DFT results

At the ωB97X-D3(BJ) level, gaseous SnCl3(NHtBu) (name: (tert-butylamido)trichlorotin) shows a Hirshfeld charge on the Sn atom of 0.57 e, a Hirshfeld charge on each Cl atom of -0.18 e and a Hirshfeld charge on the tert-butylamido ligand of -0.05 e.
At the ωB97X-D3(BJ) level, gaseous SnMe⁺ (singlet, cation of: methyltin) shows a Hirshfeld charge on the Sn atom of 0.99 e and a Hirshfeld charge on the methyl ligand of 0.01 e.
At the ωB97X-D3(BJ) level, gaseous SnCl3(NiPr2)⁺ (doublet, cation of: trichloro(diisopropylamido)tin) (remark: the ion is at best metastable) shows a Hirshfeld charge on the Sn atom of 0.64 e, a Hirshfeld charge on each Cl atom of -0.08 e, a Hirshfeld charge on the diisopropylamido ligand of 0.59 e, a Hirshfeld spin population on the Sn atom of 0.02, a Hirshfeld spin population on each Cl atom of 0.01 and a Hirshfeld spin population on the diisopropylamido ligand of 0.97.
According to ωB97X-D3(BJ), gaseous Sn(OH)3⁻ (singlet, anion of: trihydroxotin) has a Hirshfeld charge on the Sn atom of 0.17 e and a Hirshfeld charge on each hydroxo ligand of -0.39 e.
At the ωB97X-D3(BJ) level, gaseous SnCl(OH)⁺ (doublet, cation of: chloro(hydroxo)tin) shows a Hirshfeld charge on the Sn atom of 0.98 e, a Hirshfeld charge on the Cl atom of 0.04 e, a Hirshfeld charge on the hydroxo ligand of -0.02 e, a Hirshfeld spin population on the Sn atom of 0.51, a Hirshfeld spin population on the Cl atom of 0.22 and a Hirshfeld spin population on the hydroxo ligand of 0.27.
According to ωB97X-D3(BJ), gaseous SnCl4(OH2)⁻ (doublet, in loosely held pieces, anion of: aquatetrachlorotin) has a Hirshfeld charge on the Sn atom of 0.36 e, a least positive Hirshfeld charge on one Cl atom of -0.35 e, a most positive Hirshfeld charge on one Cl atom of -0.27 e, a Hirshfeld spin population on the Sn atom of 0.42, a lowest Hirshfeld spin population on one Cl atom of 0.07 and a highest Hirshfeld spin population on one Cl atom of 0.22.
At the ωB97X-D3(BJ) level, gaseous SnMe3(SiH3)⁺ (doublet, cation of: trimethyl(silyl)tin) shows a Hirshfeld charge on the Sn atom of 0.60 e, a Hirshfeld charge on each methyl ligand of 0.01 e, a Hirshfeld charge on the silyl ligand of 0.36 e, a Hirshfeld spin population on the Sn atom of 0.28, a Hirshfeld spin population on each methyl ligand of 0.05 and a Hirshfeld spin population on the silyl ligand of 0.58.
According to ωB97X-D3(BJ), gaseous SnClBr3⁺ (doublet, cation of: tribromochlorotin) has a Hirshfeld charge on the Sn atom of 0.59 e, a Hirshfeld charge on the Cl atom of -0.02 e, a least positive Hirshfeld charge on one Br atom of 0.07 e, a most positive Hirshfeld charge on one Br atom of 0.18 e, a Hirshfeld spin population on the Sn atom of 0.01 and a Hirshfeld spin population on the Cl atom of 0.00.
According to ωB97X-D3(BJ), gaseous SnCl2(NH2)⁻ (singlet, anion of: amidodichlorotin) has a Hirshfeld charge on the Sn atom of 0.16 e, a least positive Hirshfeld charge on one Cl atom of -0.43 e, a most positive Hirshfeld charge on one Cl atom of -0.41 e and a Hirshfeld charge on the amido ligand of -0.31 e.
According to ωB97X-D3(BJ), gaseous SnCl3(StBu)⁻ (doublet, anion of: (tert-butanethiolato)trichlorotin) has a Hirshfeld charge on the Sn atom of 0.33 e, a least positive Hirshfeld charge on one Cl atom of -0.37 e, a most positive Hirshfeld charge on one Cl atom of -0.30 e, a Hirshfeld charge on the tert-butanethiolato ligand of -0.30 e, a Hirshfeld spin population on the Sn atom of 0.43 and a lowest Hirshfeld spin population on one Cl atom of 0.07.
According to ωB97X-D3(BJ), gaseous SnMe3(OSiH3)⁻ (doublet, anion of: trimethyl(siloxo)tin) (remark: the ion is at best metastable) has a Hirshfeld charge on the Sn atom of 0.34 e, a least positive Hirshfeld charge on one methyl ligand of -0.28 e, a most positive Hirshfeld charge on one methyl ligand of -0.23 e, a Hirshfeld charge on the siloxo ligand of -0.59 e, a Hirshfeld spin population on the Sn atom of 0.52 and a lowest Hirshfeld spin population on one methyl ligand of 0.03.
According to ωB97X-D3(BJ), gaseous SnF4(NH3)⁺ (doublet, in loosely held pieces, cation of: amminetetrafluorotin) has a Hirshfeld charge on the Sn atom of 1.04 e, a least positive Hirshfeld charge on one F atom of -0.22 e, a most positive Hirshfeld charge on one F atom of -0.21 e, a Hirshfeld spin population on the Sn atom of 0.00 and a Hirshfeld spin population on each F atom of 0.00.